We ran r²SCAN on Rh<sub>6</sub>AuIn<sub>5</sub> (space group Cmmm) and found that its atomic volume is 16.3 Å³ per atom.

We ran r²SCAN on TlSrRhF<sub>6</sub> (space group Imma) and found that its atomic volume is 16.8 Å³ per atom.